DFT results

Mo2SiC (space group Imm2) by r2SCAN → E_form 0.07 eV atom⁻¹
B4Al3NP6 (space group R3m) by PBEsol → E_form -0.36 eV atom⁻¹
Al-Ir-Zn compound AlIrZn2 (space group I-4m2) by PBEsol → E_form -0.38 eV atom⁻¹
LiSeO3F (space group C2/m) by LDA (remark: doubtful: it includes the strain energy of another functional's geometry) → E_form -1.45 eV atom⁻¹